crystal, symmetry, theory, remark, result
ScZn3GaS6, "R3m, no. 160", r2SCAN, -, D_calc 3.744 g/cm^3; mean distance to the closest neighbouring atom 2.333 Å; unit-cell parameter a 3.794 Å; c-axis length 53.70 Å
BaGeF, R-3m, r2SCAN, -, D_calc 5.285 g/cm^3; mean distance to the closest neighbouring atom 2.658 Å; unit-cell parameter a 4.280 Å; c-axis length 27.20 Å; average Ge-site bond length (first coordination sphere) 2.650 Å
Au3AsSe4, "P-43m, no. 215", r2SCAN, -, D_calc 9.083 g/cm^3; mean distance to the closest neighbouring atom 2.648 Å; unit-cell parameter a 5.641 Å; ⟨d⟩ from the As site to its 4 NNs 2.820 Å
Mg3ZnTe4, "R-3m, no. 166", r2SCAN, -, D_calc 5.247 g/cm^3; mean distance to the closest neighbouring atom 2.937 Å; unit-cell parameter a 4.168 Å; c-axis length 40.94 Å; ⟨d⟩ from the Te site to its 6 NNs 2.950 Å
VWMo2Si8, "Pmmm, no. 47", r2SCAN, -, D_calc 6.841 g/cm^3; mean distance to the closest neighbouring atom 2.575 Å; unit-cell parameter a 3.185 Å; b-axis length 6.356 Å; c-axis length 7.809 Å; ⟨d⟩ from the V site to its 10 NNs 2.566 Å
NiMn, "R-3m, no. 166", r2SCAN, -, D_calc 7.716 g/cm^3; mean distance to the closest neighbouring atom 2.509 Å; unit-cell parameter a 2.617 Å; c-axis length 24.73 Å; ⟨d⟩ from the Mn site to its 12 NNs 2.610 Å
SrRu2SiGe, "I4mm, no. 107", r2SCAN, -, D_calc 6.912 g/cm^3; mean distance to the closest neighbouring atom 2.563 Å; average bond length from Ge to its 4 closest atoms 2.435 Å; average bond length from Si to its 4 closest atoms 2.356 Å
Pb3ZnS4, "P4/mmm, no. 123", r2SCAN, -, D_calc 6.840 g/cm^3; mean distance to the closest neighbouring atom 2.636 Å; unit-cell parameter a 4.148 Å; c-axis length 11.50 Å; ⟨d⟩ from the Zn site to its 6 NNs 2.757 Å
ZrNb2ReS8, "P3m1, no. 156", r²SCAN+D3(BJ), -, D_calc 5.027 g/cm^3; mean distance to the closest neighbouring atom 2.475 Å; unit-cell parameter a 3.368 Å; c-axis length 24.20 Å; ⟨d⟩ from the Re site to its 6 NNs 2.410 Å
SnSi2Ge4C, Pm, r2SCAN, -, D_calc 4.898 g/cm^3; mean distance to the closest neighbouring atom 2.238 Å; unit-cell parameter a 6.300 Å; b-axis length 3.807 Å; c-axis length 6.748 Å; β (conventional cell) 90.12 deg
Ca2GaIO6, "R3, no. 146", HSE06, -, D_calc 4.115 g/cm^3; mean distance to the closest neighbouring atom 1.911 Å; unit-cell parameter a 5.640 Å; c-axis length 16.38 Å; ⟨d⟩ from the Ga site to its 3 NNs 1.781 Å
LiThNS, "R-3m, no. 166", r2SCAN, -, D_calc 6.608 g/cm^3; mean distance to the closest neighbouring atom 2.412 Å; unit-cell parameter a 4.023 Å; c-axis length 30.67 Å; ⟨d⟩ from the S site to its 4 NNs 2.456 Å
InAl5N6, "P31m, no. 157", r2SCAN, -, D_calc 4.149 g/cm^3; mean distance to the closest neighbouring atom 1.904 Å; unit-cell parameter a 5.498 Å; c-axis length 5.101 Å; ⟨d⟩ from the In site to its 4 NNs 2.144 Å
PtMn, Pm-3m, r2SCAN, not the ground state, D_calc 13.79 g/cm^3; mean distance to the closest neighbouring atom 2.694 Å; unit-cell parameter a 3.111 Å; ⟨d⟩ from the Pt site to its 8 NNs 2.694 Å
SrPbCu2Sb2, "P-3m1, no. 164", r2SCAN, -, D_calc 7.232 g/cm^3; mean distance to the closest neighbouring atom 2.843 Å; unit-cell parameter a 4.475 Å; c-axis length 8.810 Å; ⟨d⟩ from the Sb site to its 3 NNs 2.586 Å
PbGe, "Imm2, no. 44", r2SCAN, -, D_calc 7.317 g/cm^3; mean distance to the closest neighbouring atom 2.608 Å; unit-cell parameter a 4.486 Å; b-axis length 13.36 Å; c-axis length 6.359 Å; ⟨d⟩ from the Pb site to its 4 NNs 2.837 Å
GaNbO4, "P2/c, no. 13", r2SCAN, -, D_calc 5.915 g/cm^3; mean distance to the closest neighbouring atom 1.917 Å; unit-cell parameter a 4.612 Å; b-axis length 5.575 Å; c-axis length 4.950 Å; β (conventional cell) 90.89 deg
ZnPSeS2, "P-1, no. 2", HSE06+D3, -, D_calc 3.756 g/cm^3; mean distance to the closest neighbouring atom 2.158 Å; unit-cell parameter a 6.022 Å; b-axis length 6.034 Å; c-axis length 7.444 Å; nearest-neighbor distance averaged over S atoms 2.017 Å
Rb4SSe, "R-3m, no. 166", rVV10, -, D_calc 3.076 g/cm^3; mean distance to the closest neighbouring atom 3.372 Å; unit-cell parameter a 5.571 Å; c-axis length 27.29 Å; ⟨d⟩ from the Rb site to its 3 NNs 3.396 Å
Ru4Ni3PdP4, "P-43m, no. 215", r2SCAN, -, D_calc 8.528 g/cm^3; mean distance to the closest neighbouring atom 2.324 Å; unit-cell parameter a 5.404 Å; average bond length from Pd to its 4 closest atoms 2.390 Å; average bond length from Ni to its 4 closest atoms 2.324 Å
Ag4Hg, Immm, r2SCAN, -, D_calc 11.57 g/cm^3; mean distance to the closest neighbouring atom 2.880 Å; unit-cell parameter a 2.926 Å; b-axis length 4.167 Å; c-axis length 14.88 Å; ⟨d⟩ from the Hg site to its 12 NNs 2.980 Å
YTi2Rh3, "P4/mmm, no. 123", r2SCAN, -, D_calc 8.283 g/cm^3; mean distance to the closest neighbouring atom 2.687 Å; unit-cell parameter a 3.090 Å; c-axis length 10.36 Å; ⟨d⟩ from the Ti site to its 8 NNs 2.649 Å
In2AlGaSe4, "C2, no. 5", PBEsol, -, D_calc 5.348 g/cm^3; mean distance to the closest neighbouring atom 2.600 Å; unit-cell parameter a 10.11 Å; b-axis length 8.034 Å; c-axis length 6.211 Å; β (conventional cell) 127.7 deg
ReCoB2, "Amm2, no. 38", r2SCAN, -, D_calc 12.43 g/cm^3; mean distance to the closest neighbouring atom 1.998 Å; unit-cell parameter a 3.006 Å; b-axis length 3.007 Å; c-axis length 7.884 Å; ⟨d⟩ from the Co site to its 6 NNs 2.152 Å